Computed values

*CH3N → *CH3 + *N on t-WSi2(112) (tetragonal phase, Si-terminated)
functional: rev-vdW-DF2
dTS(C-N), breaking bond: 2.05 Å
TS imaginary mode frequency with a frozen slab (absolute value): 578 cm-1
Bader charge on the adsorbate in the transition state (net): -1.73 e
ΔZPE‡ (forward): -0.13 eV

rutile TiO2 with 1 Al for Ti and 1 F for O in 8 formula units, lowest arrangement found, (101) film clamped to the lattice of MoO2, space group P1, the ideal rutile cell's axes, single domain at 0 K and fixed strain
functional: DFT-LDA
remark: the same calculation in r2SCAN+rVV10 missed its lab check; functionals disagree on how polar it is; for one orientation of the dopants; the cell is polar, so this may be a frozen ferroelectric's response; r2SCAN+rVV10 missed a lab check of how strain shifts anatase's soft mode; undoped rutile TiO2 comes out much too soft
field-induced polarization perpendicular to the film at 1 MV/cm, for the softer field polarity: 12.53 μC/cm²
stored energy density at an out-of-plane field of 1 MV/cm in the softer direction: 5.90 J/cm³

CrB-type SrSi (Cmcm), axis convention c < a < b
functional: r2SCAN + Boltzmann transport with electron-phonon scattering
remark: this method missed its lab check
a-axis phonon-limited resistivity at 295 K: 49.8 μΩ·cm
b-axis phonon-limited resistivity at 295 K: 96.8 μΩ·cm
c-axis phonon-limited resistivity at 295 K: 23.8 μΩ·cm
phonon-limited resistivity 3/Tr(σ) at 295 K: 41.4 μΩ·cm
λ_mfp at 295 K, from ρλ/ρe-ph: 10.3 nm

an isolated pair of neutral Kr and Bi atoms, lowest electronic state found, spin-unrestricted
functional: scalar-relativistic r2SCAN
total spin squared ⟨S²⟩ at an interatomic distance of 1.4 Å: 0.76
total spin squared ⟨S²⟩ at an interatomic distance of 1.5 Å: 0.76
total spin squared ⟨S²⟩ at an interatomic distance of 1.6 Å: 0.76
total spin squared ⟨S²⟩ at an interatomic distance of 1.8 Å: 0.75
total spin squared ⟨S²⟩ at an interatomic distance of 2 Å: 0.75
total spin squared ⟨S²⟩ at an interatomic distance of 2.2 Å: 0.75

dehydrated amorphous SiO2 surface exposing strained silicon atoms and bearing 1.4 free OH groups per square nanometer, surface Si atom (bonded to 4 O, and to N of the adsorbate; 1.5 Å below the adsorbate-free surface's top heavy atom) beside intact adsorbed SiMe3(NMe2), surface coverage 0.69 nm⁻²
functional: PBEsol ΔSCF on r2SCAN+rVV10 geometries
remark: its lab check passed, but had no case like this; one small patch, and a learned potential made the glass; the surface is metastable, as it has a lower form
Si 2p3/2 core ionization energy (relative to the vacuum level of the surface with no adsorbate, calibrated using one experimental peak): 108.72 eV
binding energy offset of the silicon 2p3/2 photoemission peak from the substrate's own peak: 0.15 eV

alpha-Al2O3 (R-3c), F_O defect, charge 0, spin 1/2, about C2 symmetry, nucleus: Al with 6 O at 1.86 to 1.99 Å, 3.51 Å from the atom with the most spin, mean of 2 alike
functional: hybrid DFT (HSE06)
remark: this charge is never the stable one; the isotropic part lacks core polarization
smallest-magnitude principal component of A(²⁷Al): 17.9 MHz
intermediate-magnitude principal component of A(²⁷Al): 18.0 MHz
²⁷Al principal hyperfine constant Aii (largest in magnitude): 19.8 MHz

unsupported (112) thin film of I41/amd anatase TiO2 with a thickness of 6 metal-atom layers, 1 HF(ads) per side per cell, cell area 29 Å²
functional: HSE06 on r2SCAN+rVV10 geometries
remark: not checked against measurements; sensitive to the arrangement of H; the k-mesh can miss a band edge
mean electron affinity χ of the two faces, referenced to the bulk conduction band minimum: 5.41 eV

Ge (Fd-3m) doped with 0.781 at.% substitutional Bi (3.4×10²⁰ cm⁻³), neutral dopants arranged periodically, fixed undoped r2SCAN cell, without spin-orbit interaction, Ec evaluated at L
functional: TASK on r2SCAN geometries
remark: not checked against measurements
rigid-band Fermi level above the CBM of the pristine host at the same electron density: 0.275 eV
rigid-band density of states at the Fermi level of the undoped host at the same electron concentration: 2e+21 per eV per cm³

ZnO, F_i defect, Δμi = 0 for all elements, relative to the elemental phases
functional: hybrid DFT (HSE06)
remark: a lower state may be missing; not checked against measurements
formation energy (EF = Eg/2): 0.22 eV
preferred defect charge q with the electron chemical potential at mid-gap: -1 e
defect formation energy of the 0 charge state for EF at the valence band edge: 0.63 eV
defect formation energy of the -1 charge state for EF at the valence band edge: 1.50 eV

gaseous AlF3(CO)⁺, doublet, in loosely held pieces, cation of: carbonyltrifluoroaluminium
functional: ωB97X-D3(BJ)
remark: DFT may falsely share the charge between the ion's pieces
ZPE correction: 0.393 eV
harmonic wavenumber of the lowest-frequency vibration: 57 cm-1
highest normal-mode frequency (harmonic): 2235 cm-1

InN, H_N defect, direction-averaged, q = +2, n_def = 1e20 cm⁻³, carrier-phonon scattering not included
functional: r2SCAN + T-matrix and Boltzmann transport
remark: this method missed its lab check on dopants that give free carriers; the defect's scattering is probably a little low; rough, as an atom is too loosely held to be harmonic
relative decrease in lattice thermal conductivity κL at 300 K: 67 %
increase in thermal resistivity at 300 K: 17 m K/kW

InGaZnO4 with an amorphous structure, O atom (bonded to 2 Ga and 2 Zn; 2.44 Å from the defect) at an O vacancy (charge 0; the missing O was bonded to 1 In, 1 Ga and 2 Zn; nearest metals Ga at 1.8 Å, In at 2.3 Å, Zn at 2.5 Å, Zn at 2.5 Å and Zn at 3.2 Å)
functional: LAK on r2SCAN geometries
remark: such values missed their lab check; a learned potential made the glass
¹⁷O quadrupolar coupling constant C_Q: 2.93 MHz